r2SCAN meta-GGA run on Ru (#194), substitutional-interstitial Cu-N pair (Cu on the Ru site), supercell size: 96 sites finished: Cu–N separation in the most stable configuration found = 2.02 Å